DFT results

| Formula | System | Theory | Remark | Relaxation energy in charge state 0, from the equilibrium geometry of charge state -1 [eV] | Dimensionless Huang–Rhys coupling constant S for the defect relaxing in charge state 0 from its charge -1 geometry |
|---|---|---|---|---|---|
| baddeleyite-type hafnium oxide | La substitutional on Hf (La_Hf), net spin 1 μB at charge 0 and 0 μB at charge -1 | HSE06 | from an extrapolated curve; such values missed their lab check | 1.08 | 34 |